Calculated properties

Crystal  Symmetry  Case  Method  Remark  Result
amorphous indium gallium zinc oxide with an atomic ratio of In:Ga:Zn = 1:3:2  -  O vacancy (charge +1; the missing O was bonded to 1 In, 1 Ga and 2 Zn; nearest metals Ga at 1.6 Å, Zn at 1.8 Å, In at 2.6 Å, Zn at 2.8 Å and Ga at 3.4 Å)  r2SCAN  not checked against measurements; a learned potential made the glass; this form is never the stable one in HSE06  standard deviation of the whole ESR pattern from In, Ga and H hyperfine splittings 83.4 mT; standard deviation of the whole ESR pattern from In, Ga and H hyperfine splittings (without the nucleus that adds most) 4.9 mT; participation ratio of the spin (as a share of a cell of about 170 atoms) 0.036
PtAl  P213, #198  isolated [110] nanowire with a diameter of 0.61 nm, made, 14 atoms per repeat, as Al7Pt7, 300 K, current along the wire  RPBE on rescaled r2SCAN geometries  not checked against measurements; partly reconstructed from the ideal cut  ballistic conductance 2.45 G₀; ballistic conductance per cross-sectional area 0.628 ×10¹⁵ S/m²; ratio to the bulk's ballistic conductance per area 2.78; ratio to the bulk's conductivity (at the same constant relaxation time) 2.76
CsCl-type LiTl  -  r2SCAN structure  PBEsol + Boltzmann transport with a constant mean free path  not checked against measurements  transverse orbital magnetoresistance Δρ/ρ (averaged over three axes, with field times mean free path at 100 T nm) 0.99 %; transverse orbital magnetoresistance Δρ/ρ (averaged over three axes, with field times mean free path at 1000 T nm) 28 %; longitudinal orbital magnetoresistance Δρ/ρ (averaged over three axes, with field times mean free path at 100 T nm) 0.59 %; longitudinal orbital magnetoresistance Δρ/ρ (averaged over three axes, with field times mean free path at 1000 T nm) 16 %
SiN(CH3)2 adsorbed on the Mo(321) surface  -  -  rev-vdW-DF2  this method missed its lab check  formation energy (against CH4(g), NH3(g), SiH4(g) and H2(g)) -0.95 eV
the first transition state in the aqueous cleavage of the Si-H bond of SiH(SiH3)2-H (a cluster model of silicon) by OH⁻  -  3 further explicit waters, etchant at 1 mol/L, associative path; at this point: Si-O forms  B3LYP-D4/C-PCM  -  Si-H distance (bond to the leaving group) 1.488 Å; magnitude of the imaginary frequency 90 cm-1; Si-O distance (forming bond) 2.202 Å; angle between the forming bond and the bond to the leaving group 79 degrees
Cu(100) slab with a single N-for-Cu substitution at 5.4 Å depth  -  N relaxes off the site  r2SCAN+rVV10 on rescaled rev-vdW-DF2 geometries  the same calculation in rev-vdW-DF2 missed its lab check on pure metals  substitution energy (N taken from gaseous NH3 minus 3/2 H2, Cu returned to solid Cu) 3.71 eV
Au  Fm-3m  F migration by the interstitial mechanism, path: the lowest for long-range travel  RPBE  the same calculation in PBEsol missed its lab check  migration volume (positive if pressure raises the barrier) -0.3 Å³; slope of the migration barrier with tensile biaxial strain in the (111) plane (minimum over orientations) -21 meV/%; slope of the migration barrier with tensile biaxial strain in the (111) plane (maximum over orientations) 9 meV/%; slope of the migration barrier with tensile strain under uniaxial stress along [100] 0 meV/%
HfO2  Pca21  C on O's site next to Ti on Hf's site, charge -2, at a 4-fold site of O, C1 symmetry  r2SCAN  -  bond length C-Ti (at the defect) 1.861 Å; net spin moment 0 μB
MnBr → Mn + Br (gas phase)  -  -  CCSD(T)//ωB97X-D3(BJ)  not checked against measurements; includes a large, rough spin-orbit shift  bond dissociation energy at 0 K 2.87 eV
HF-assisted hydrolysis of the Si-Br bond of SiH(SiH3)2-Br (cluster model of halogen-etched Si) in water  -  3 further explicit waters, etchant at 1 mol/L, associative path  r2SCAN-D4/SMD//B3LYP-D4  this method missed its lab check; rough, as its top isn't a saddle  Gibbs energy barrier at 25 °C (largest rise from the reactants or any minimum reached first) 32.3 kJ/mol; log10 of the Eyring rate per bond in s⁻¹ (25 °C, 1 mol/L of etchant) 7.1
Ge  Fd-3m, #227  in shear on (110) along [001], other stresses relaxed  r2SCAN  on a k-mesh that may miss the band edges  theoretical band gap (at 17.5% shear strain) 0.00 eV; theoretical band gap (at 21% shear strain) 0.00 eV; theoretical band gap (at 24.5% shear strain) 0.00 eV; theoretical band gap (at 28% shear strain) 0.00 eV; theoretical band gap (at 31.5% shear strain) 0.00 eV
carbon dangling bond with three silicon back bonds near the interface between SiO2 and the polar surfaces of 4H-SiC  -  0.8 Å into the 4H-SiC from interface 2, the C face, (000-1), of 4H-SiC against SiO2, total charge 0, reaction: C-F + H2O → C-OH + HF  r2SCAN+rVV10 + transition-state theory with a kT/h prefactor  one path at one site in one model; an end point may not be fully relaxed; not checked against measurements  log10 of the zero-point-corrected reverse rate per second (at 125 °C) -35.6; log10 of the zero-point-corrected reverse rate per second (at 400 °C) -15.5
gaseous GeMe(SiH3)⁺  -  doublet, cation of: methyl(silyl)germanium  ωB97X-D3(BJ)  -  zero-point energy 1.636 eV
antipolar o-HfO2 (Pbca) with Sn substituted at 37.5% of the cation sites  -  stress-free, one quasi-random Hf20Sn12O64 cell  HSE06 on r2SCAN+rVV10 geometries  not checked against measurements; the monoclinic phase is strongly distorted  energy relative to the monoclinic phase 103.3 meV per formula unit
gas-phase protolysis MoCp(CO)2(NO) + HI → MoI(CO)2(NO) + CpH  -  -  ωB97M-V//ωB97X-D3(BJ)  this method missed its lab check on activation energies  activation enthalpy at 298 K (from separated reactants, singlet path) 100.0 kJ/mol
β-Si3N4(0001) (6.0 NH2/nm², 6.0 NH/nm²)  -  surface N atom (bonded to 2 H and Si, and to Cl of the adsorbate; level with the adsorbate-free surface's top heavy atom) beside intact adsorbed ClF3, coverage 0.67 per nm²  r2SCAN+rVV10  at best metastable, as a reacted form is lower  bond length N-H 1.02 Å; bond length N-Si 1.81 Å; bond length N-Cl (to the adsorbate) 2.04 Å
amorphous In-Zn oxide (In:Zn = 1:1)  -  O atom (bonded to 1 In and 3 Zn at 1.93 to 2.25 Å), defect-free, quenched sample 3  LAK on r2SCAN geometries  such values missed their lab check; a learned potential made the glass  quadrupole coupling C_Q of ¹⁷O 2.45 MHz
Si–O bond cleavage in the silicon oxynitride cluster model Si(NH2)3-OSiH3 by HF together with H3O⁺ in aqueous solution  -  3 further explicit waters, etchant at 1 mol/L, its parts already together, associative path  ωB97M-V/SMD//B3LYP-D4  this method missed its lab check; in ωB97M-V/SMD it lies below a neighboring minimum, so is no barrier from that side  Gibbs energy of the second transition state relative to the separated reactants (2 H transfers, 25 °C) -69.3 kJ/mol; Gibbs energy of the fourth transition state relative to the separated reactants (H transfer, 25 °C) -91.3 kJ/mol
fifth transition state in the aqueous cleavage of the Si-N bond of Si(NH2)3-NHSiH3 (a cluster model of silicon nitride) by two HF  -  3 further explicit waters, etchant at 1 mol/L, its parts already together, associative path; at this point: H transfer  ωB97M-V/SMD//B3LYP-D4  -  Si-N Wiberg bond order (bond to the leaving group) 0.46; intrinsic atomic orbital charge on the central Si 1.80 e; intrinsic atomic orbital charge on the leaving N -0.93 e
unsupported (110) nanosheet comprising 3 cationic layers of orthorhombic Pbcn-ZrO2  -  indexed on a 5.0 × 5.6 × 5.2 Å cell, bare  HSE06 on r2SCAN+rVV10 geometries  not checked against measurements  energy of the crystal that it was cut from relative to the bulk monoclinic (P21/c) phase 112.1 meV per cation
the reaction (Cp)* → cyclo[CCHCHCHCH]* + H* on Rh(111) precovered with 3.0 I per nm²  -  1.01 nm² cell  harmonic transition-state theory on optB88-vdW//rev-vdW-DF2  the same calculation in rev-vdW-DF2 missed its lab check on clean surfaces' barriers  log10 of the forward rate constant in s⁻¹ (200 °C) 1.3; log10 of the forward rate constant in s⁻¹ (300 °C) 3.4; log10 of the forward rate constant in s⁻¹ (400 °C) 4.9; log10 of the backward rate constant in s⁻¹ (300 °C, per site at unit coverages) 8.9
Y2Si2O7 in the amorphous state  -  reaction Y-O + HF → Y-F + H-O of one molecule with one Y-O bond, at one 2.26 Å bond picked for a low transition state and for a low product, with the attacked Y bonded to 8 O, and the leaving O to 1 Si and 2 Y at angles of 98° and 141° to the bond, in the product  r2SCAN+rVV10  a learned potential made the glass; other bonds change too; the molecule falls apart with no barrier; the attacked bond doesn't fully break  distance from the attacked Y to the leaving O 2.47 Å; distance from the attacked Y to the molecule's F 2.16 Å; distance from the molecule's F to the transferred H 3.28 Å; distance from the leaving O to the transferred H 1.00 Å
(110) MgF2 surface  -  ligand transfer F* + SiHCl(CH3)2 → Cl* + SiHF(CH3)2, which hands Cl to a top Mg atom (originally bonded to 5 F), 1.58 nm² cell  r2SCAN+rVV10  this method missed its lab check on barriers  activation barrier (from the adsorbed state) 0.85 eV; transition-state energy (relative to the separated reactants) -0.16 eV; reverse barrier (from the adsorbed products) 0.46 eV
NH3* → NH2* + H* on Ru(0001) precovered with 9.8 CH/nm²  -  1.02 nm² cell  rev-vdW-DF2  this method missed its lab check on clean surfaces' barriers; the barrier may be too high, as the path starts above the reactants' lowest state; any barrier to entering the layer is left out  energy of the transition state relative to the gas-phase reactant 0.19 eV